According to HSE06@PBE, InSbY3Al3N8 [Pm] has a computed band-gap energy of 2.22 eV.
According to PBE, the Li_Ag⁰ defect in AgLiO [P-42m] (supercell size: 24 atoms) has a mean radial displacement of the defect's first coordination shell (positive outward) of -0.265 Å and a greatest distance moved by any host atom of 0.303 Å.